Simulation summary

Crystal; Space group; Case; Theory; Remark; Result
α-quartz SiO2(0001) with 9.7 F per nm²; -; "etch step (*O)SiF3 + HF(g) + HF(g) → *OH + HF(g) + SiF4(g) (HF breaking the last Si-O back bond, with a second HF as the proton's relay; once the site has reacted with 1 HF), 1.44 nm² cell"; r2SCAN+rVV10; -; length of the new O-H bond in the product 0.97 Å
Sb_Si defect in the topmost plane of the Si-terminated (10-12) surface of NbSi2; -; -; RPBE on rescaled rev-vdW-DF2 geometries; the same calculation in rev-vdW-DF2 missed its lab check on pure metals; "substitution energy (Sb taken from gaseous SbH3 minus 3/2 H2, Si returned to solid Si) -1.57 eV; segregation energy (from the like site 4.1 Å deep, negative if this site is favored) -2.01 eV"
Ba-doped tetragonal (P42/nmc) HfO2 with Ba on 3.12% of cation sites and compensating vacancies on 1.56% of O sites; -; clamped to the polar phase's (001) plane at -2% biaxial strain, in its own lowest orientation, one quasi-random Hf31BaO63 cell; DFT (LDA); "not checked against measurements; the tetragonal cell is distorted, and is tetragonal only on average"; mean optical permittivity 5.18
carbon interstitial embedded in the layer of an unsupported 2H-MoS2 monolayer; -; -; dielectric-dependent range-separated hybrid r2SCAN; a charge is only barely stable; "most stable charge with Fermi level in mid gap 0.00 e; highest stable charge 2 e; lowest stable charge -1 e"
clean Mo(110); -; "bis(ethylbenzene)molybdenum adsorbed on a full inhibitor layer of aniline (bound by aniline → C6H6N* + ½ H2; 2.6 per nm²), 1.54 nm² cell, gas at 10 Pa"; transition-state theory on rev-vdW-DF2//r2SCAN+rVV10; "not checked against measurements; a structure isn't fully relaxed; with estimated vibrations"; log10 of the equilibrium fractional coverage by the intact molecule, ignoring reactions (250 °C) -7.7
gas-phase dissociative electron attachment e⁻ + Hacnac → CH3NHC(CH2)CHC(O)CH3 + H⁻; -; parent molecule: 4-methylamino-3-penten-2-one; ωB97M-V//ωB97X-D3(BJ); not checked against measurements; thermochemical threshold energy at 0 K 3.11 eV
the gas-phase ion-pair formation e⁻ + HOF → OH⁺ + F⁻ + e⁻; -; -; PBE0-D3(BJ)//ωB97X-D3(BJ); not checked against measurements; thermochemical threshold energy at 0 K 11.68 eV
oxidation of the Si–H bond in Si(OH)F2-H by HO2⁻ in water; -; 3 further explicit waters, etchant at 1 mol/L, multistep oxidation; ωB97M-V/C-PCM//B3LYP-D4; "this method missed its lab check; probably too high, as this functional overestimates saddles with a long O-O bond"; "Gibbs energy barrier at 25 °C (largest rise from the reactants or any minimum reached first, even off the path) 84.0 kJ/mol; log10 of the Eyring rate per bond in s⁻¹ (25 °C, 1 mol/L of etchant) -1.9"
CH3CH(CH2)CH3 ligand detachment from Rh(CH3CH(CH2)CH3)F3* to give RhF3* and CH3CH(CH2)CH3* on the Al/Rh termination of RhAl(110); -; -; harmonic transition-state theory on r2SCAN+rVV10//rev-vdW-DF2; "the same calculation in rev-vdW-DF2 missed its lab check on barriers; an earlier saddle may be higher"; "log10 of the forward rate constant in s⁻¹ (200 °C) 0.2; log10 of the forward rate constant in s⁻¹ (300 °C) 2.6; log10 of the forward rate constant in s⁻¹ (400 °C) 4.3; log10 of the backward rate constant in s⁻¹ (300 °C, per site at unit coverages) 13.1"
Ga2O3 in the amorphous state; -; Ga atom (bonded to 5 O at 1.87 to 1.96 Å) (the higher in coupling of 2 such), defect-free, quenched sample 3; LAK on r2SCAN geometries; "such values missed their lab check; a learned potential made the glass"; quadrupole coupling C_Q of ⁷¹Ga 15.0 MHz
tetragonal BaO3Ti; #99; point defect Al_Ba; DFT-HSE06; the perfect host is probably unstable at 0 K; "distance from the Al atom to its nearest neighbour, O (charge +1) 1.81 Å; displacement of the Al atom from the lattice site (charge +1) 1.42 Å; distance from the Al atom to its nearest neighbour, O (charge 0) 1.81 Å; displacement of the Al atom from the lattice site (charge 0) 1.42 Å"
Pt4 cluster on Al(111); -; lowest heaped or upright form; r2SCAN+rVV10; -; "shortest Pt-Pt distance within the cluster 2.60 Å; shortest distance to a surface Al atom 2.37 Å; net Hirshfeld spin moment on the cluster 0.0 μB; adhesion energy against the free cluster frozen in this shape (positive if bound) 13.95 eV"
reactant complex of the gas-phase reaction Al(CH3CH(CH3)O)(CH3)2 + Si(O)(OSiH3)3 → Al(CH3CH(CH2)O)(CH3)2 + Si(OH)(OSiH3)3; -; "doublet; second reactant: a molecular model of a non-bridging oxygen, which is an Si-O radical; surface modeled: silica"; ωB97M-V//ωB97X-D3(BJ); not checked against measurements; enthalpy at 298 K relative to the separated reactants -278.9 kJ/mol
an O vacancy with added N near the interface of amorphous Al2O3 on amorphous InGaZn4O7; -; 0.2 Å into the amorphous InGaZn4O7 from interface 2; DFT-HSE06; one site in one model; "net spin moment (charge state +1) 0.00 μB; length of the N atom's shortest bond, to O (charge state +1) 1.561 Å; intrinsic atomic orbital (IAO) charge of the N atom (charge state +1) -0.77 e"
the reaction Ta(NH)F* → Ta(NH)* + F* on N-terminated ε-TaN(10-11); -; -; harmonic transition-state theory on RPBE//rev-vdW-DF2; -; "log10 of the forward rate constant in s⁻¹ (200 °C) -0.2; log10 of the forward rate constant in s⁻¹ (300 °C) 2.0; log10 of the forward rate constant in s⁻¹ (400 °C) 3.5; log10 of the backward rate constant in s⁻¹ (300 °C, per site at unit coverages) 6.4"
gas-phase dissociative electron attachment e⁻ + InMeI2 → InI2⁻ + CH3; -; -; ωB97M-V//ωB97X-D3(BJ); not checked against measurements; thermochemical threshold energy at 0 K -0.74 eV